First-principles data

r2SCAN run on Al6Au2Pd [Immm, No. 71] finished: formation energy per atom = -0.5 eV/atom
r2SCAN run on SnAuRh2 [Fm-3m, No. 225] finished: formation energy per atom = -0.2 eV/atom
r2SCAN+U run on MgMn4O8 [Imm2] finished: formation energy per atom = -2.1 eV/atom
r2SCAN run on In3Au2RhGd3 [P-62m, No. 189] finished: formation energy per atom = -0.8 eV/atom
r2SCAN run on Cu2LaCsP2 [P-3m1, No. 164] finished: formation energy per atom = -0.8 eV/atom
r2SCAN+rVV10 run on Rb3KTh2Te6 [C2/m] finished: formation energy per atom = -1.4 eV/atom
r2SCAN run on Pt2RhMn [P4/mmm, No. 123] finished: formation energy per atom = -0.4 eV/atom
r2SCAN run on RbBaPdF6 [Imma] finished: formation energy per atom = -2.8 eV/atom